Computed values

Calculations on the (302) surface of SrPdPtAs2 (space group P21/c) with r2SCAN+rVV10 yield a surface energy of 0.92 J/m².